Computed values

Q: What does RPBE + transition-state theory with a kT/h prefactor give for an O vacancy near the interface of SiO2 on the ±c polar faces of 4H-SiC (5.2 Å into the amorphous SiO2 from interface 1, the Si face, (0001), of 4H-SiC against SiO2, total charge 0, reaction: Si-Si + H2 → Si-H + H-Si) (remark: one path at one site in one model; not checked against measurements)?
A: The order of magnitude, log10(k/s⁻¹), of the forward rate with zero-point vibrational energy correction at 125 °C is -15.9, the order of magnitude, log10(k/s⁻¹), of the forward rate with zero-point vibrational energy correction at 400 °C is -3.9, the log10(k_rev/s⁻¹) with zero-point energy correction at 125 °C is -22.7 and the log10(k_rev/s⁻¹) with zero-point energy correction at 400 °C is -7.9.

Q: What does HSE06 + transition-state theory with a kT/h prefactor give for a Si dangling bond with mixed back-bonding (two O, one Si) near SiO2-covered Si(001), model 2 (0.9 Å into the amorphous SiO2 from interface 1, total charge 0, reaction: Si-H + HCl → Si-Cl + H2) (remark: one path at one site in one model; not checked against measurements)?
A: The order of magnitude, log10(k/s⁻¹), of the forward rate with zero-point vibrational energy correction at 125 °C is -5.6, the order of magnitude, log10(k/s⁻¹), of the forward rate with zero-point vibrational energy correction at 400 °C is 2.2, the log10(k_rev/s⁻¹) with zero-point energy correction at 125 °C is -4.4 and the log10(k_rev/s⁻¹) with zero-point energy correction at 400 °C is 2.9.